Computed values

Calculations on Ag₂CuRbTeSe (Cm) with PBEsol yield an atomic volume of 30.8 A^3/atom.